compound; space group; system; theory; remark; result
CoPtAg2Al4; P4mm; -; MS0; -; magnetic moment 0.11 μB per atom
Co3PdTe8; C2/m; -0.8% uniaxial strain along [010]; r2SCAN; -; "longest distance from Co to its first shell of neighbours 2.574 Å; mean transverse strain 0.297 %"
TiVWCo9; R3m; -1.2% biaxial strain in the (11-20) plane; PET-OMat-S (machine-learned potential); -; volume 11.1 Å³ per atom
Mn8N; Fm-3m; -; r2SCAN; doubtful; lowest optical phonon at the zone centre (negative if imaginary) 89.30 cm⁻¹
IrNi2Si4; R-3m; -; LDA; -; formation energy -0.50 eV per atom
Hf3S4Te2; P3m1; -; MS2; -; density of states within about 0.2 eV of the Fermi level 0.242 states/eV per atom
La4SnPbO10; P2/m; +1.5% uniaxial strain along [010]; PBEsol; -; electron effective mass 0.38 electron masses
Hf2ZrVN4; Pmmm; at 3 GPa; HISS; -; volume 11.1 Å³ per atom
Mo2RhNi8; C2/m; -; PBEsol; without LO-TO splitting; highest zone-center phonon 274 cm⁻¹
Pd4NiCuSn2; Pmmm; +1.5% shear strain between [010] and [001]; r2SCAN; -; "mean distance to the nearest neighbour 2.693 Å; shortest distance from Ni to its first shell of neighbours 2.668 Å; longest distance from Ni to its first shell of neighbours 2.802 Å"
Mn5B2; C2/c; -; PBEsol; -; bulk modulus 272 GPa
C10H14N4NiO10; P-1; at 2 GPa; HSEsol; -; calculated band gap 3.88 eV